DFT results

orthorhombic In1 Ta5 (space group Cmmm, orthorhombic) | DFT-r2SCAN | average Bader volume of Ta 18.1 Å3 | average Bader volume of In 20.2 Å3
orthorhombic Ga2 Ti4 Zr1 (space group Cmmm, orthorhombic) | DFT-r2SCAN | average Bader volume of Zr 17.1 Å3 | average Bader volume of Ti 15.3 Å3 | average Bader volume of Ga 22.9 Å3
monoclinic B1 Na1 Ra1 S3 (space group C2/m, monoclinic) | DFT-r2SCAN | average Bader volume of Na 9.1 Å3 | average Bader volume of Ra 31.1 Å3 | average Bader volume of B 4.5 Å3 | average Bader volume of S 33.0 Å3
tetragonal Ba1 Pd4 Sn2 (space group I4/mcm, tetragonal) | DFT-r2SCAN | average Bader volume of Ba 25.8 Å3 | average Bader volume of Pd 19.5 Å3 | average Bader volume of Sn 21.4 Å3
orthorhombic Au4 Pd3 Y1 (space group Immm, orthorhombic) | DFT-r2SCAN | average Bader volume of Y 13.0 Å3 | average Bader volume of Pd 17.3 Å3 | average Bader volume of Au 18.6 Å3
triclinic Sc1 Se2 (space group P$\bar{1}$, triclinic) | r²SCAN+rVV10 | average Bader volume of Sc 11.1 Å3 | average Bader volume of Se 32.3 Å3
monoclinic C6 Cl3 Gd5 (space group C2/m, monoclinic) | DFT-r2SCAN | average Bader volume of Gd 16.6 Å3 | average Bader volume of C 14.2 Å3 | average Bader volume of Cl 30.2 Å3
rhombohedral O4 Pa2 Te1 (space group R$\bar{3}$m, rhombohedral) | DFT-r2SCAN | average Bader volume of Pa 15.8 Å3 | average Bader volume of O 10.7 Å3 | average Bader volume of Te 32.9 Å3
trigonal La1 O6 Sb1 Zr1 (space group P$\bar{3}$1c, trigonal) | DFT-r2SCAN | average Bader volume of La 19.5 Å3 | average Bader volume of Zr 10.2 Å3 | average Bader volume of Sb 8.9 Å3 | average Bader volume of O 15.4 Å3
orthorhombic Mn1 Se5 Ta2 (space group Cmcm, orthorhombic) | r²SCAN+rVV10 | average Bader volume of Mn 12.4 Å3 | average Bader volume of Ta 13.8 Å3 | average Bader volume of Se 28.9 Å3
triclinic C$_{15}$H$_{16}$ClN$_{3}$O$_{4}$ (space group P$\bar{1}$, triclinic) | r²SCAN+rVV10 | average Bader volume of C 10.3 Å3 | average Bader volume of H 6.0 Å3 | average Bader volume of O 17.2 Å3 | average Bader volume of N 12.4 Å3 | average Bader volume of Cl 5.5 Å3
FrCr3S5 (space group C2/m) | DFT-r2SCAN | average Bader volume of Fr 35.3 Å3 | average Bader volume of Cr 9.8 Å3 | average Bader volume of S 24.1 Å3